When NaCl-type BaO is calculated with rigid-ion Morse (force field), the V/N is 20.8 Å³/atom. When Cs2PbBr3I [I4mm] is calculated with PET-OMAD-S (machine-learned potential), the V/N is 45.0 Å³/atom.